Crystal, Symmetry, Case, Functional, Specific surface energy [J/m²]
hexagonal ZrBe2, "P6/mmm, No. 191", (11-22) face, r²SCAN, 2.06